Simulation summary

V_O + 2F near the SiO2/4H-SiC(11-20) interface, 0.6 Å from interface 1 on the amorphous SiO2 side | TASK (remark: one site in one model; one charge is only metastable; includes a wider rearrangement of the stack; its rebonding leaves an atom further out short of a bond; the same calculation in HSE06 missed its lab check) | E(+1/0) − EV in terms of the 4H-SiC valence band edge -1.16 eV
silicon vacancy close to the interface between an Al2O3 overlayer and 4H-SiC(0001), within the 4H-SiC layer, 4.0 Å from its C-polar (000-1) face adjoining Al2O3 at interface 2, site bonded to 4 C | HISS (remark: one site in one model; a metastable level in HSE06; the defect moves or rebonds away from this site; includes a wider rearrangement of the stack; involves a charge that breaks a bond of the interface's own; a broken-symmetry spin state; the same calculation in HSE06 missed its lab check) | E(0/-1) − EV in terms of the 4H-SiC valence band edge 1.77 eV